Task: estimate the r2SCAN result for cubic SnSi₇ (space group P4̄3m).
Answer: lattice constant a 5.578 angstrom, density 3.017 g cm⁻³, average nearest-neighbour interatomic distance 2.399 angstrom, minimum first-shell distance around Si 2.380 angstrom and longest Si–neighbour distance in the first coordination sphere 2.528 angstrom

Task: estimate the PBE+U result for cubic Fe₄ZnCoO₈ (space group F4̄3m).
Answer: lattice constant a 8.529 angstrom

Q: What does PBEsol give for tetragonal InCsCl₄ (space group P4₂/nmc)?
A: The lattice constant a is 7.185 angstrom, the lattice parameter c is 8.750 angstrom, the density is 2.864 g cm⁻³, the average nearest-neighbour interatomic distance is 2.563 angstrom, the minimum first-shell distance around Cs is 3.548 angstrom and the longest Cs–neighbour distance in the first coordination sphere is 3.548 angstrom.

Task: estimate the PBEsol result for cubic Mn₂ZnSe₄ (space group Fd3̄m).
Answer: lattice constant a 10.45 angstrom, density 5.715 g cm⁻³ and average nearest-neighbour interatomic distance 2.455 angstrom
Experiment gives it a = 10.9 Å (spinel).

Q: What does PBE give for an atomically thin sheet of GeSb₂Se₂Te₂?
A: The lattice constant a is 4.153 angstrom, the average nearest-neighbour interatomic distance is 2.875 angstrom and the vertical height h between the lowest and highest atoms is 10.79 angstrom.

Task: estimate the PBE result for monoclinic RuZrSr₂O₆ (space group C2/m) (+1% strain applied along the [100] axis).
Answer: lattice constant a 9.987 angstrom, unit cell dimension b 5.703 angstrom, lattice parameter c 5.767 angstrom, density 5.781 g cm⁻³, average nearest-neighbour interatomic distance 2.124 angstrom and minimum first-shell distance around O 2.001 angstrom

Task: estimate the PBE result for aluminum nitride (AlN) (-3% strain applied along the [112̄0] axis).
Answer: lattice constant a 3.125 angstrom, lattice parameter c 5.044 angstrom, density 3.255 g cm⁻³, average nearest-neighbour interatomic distance 1.885 angstrom, minimum first-shell distance around N 1.885 angstrom and longest N–neighbour distance in the first coordination sphere 1.910 angstrom
Experiment gives unstrained AlN (P63mc) a density of 3.3 g/cm³ (ceramic, AlN > 97%). Experiment gives unstrained AlN (cph, P63mc) a = 3.11, c = 4.965 Å.

Q: What does PBEsol give for CuNiMn4O8 (space group F-43m)?
A: The lattice constant a is 8.121 angstrom, the density is 5.828 g cm⁻³ and the average nearest-neighbour interatomic distance is 1.928 angstrom.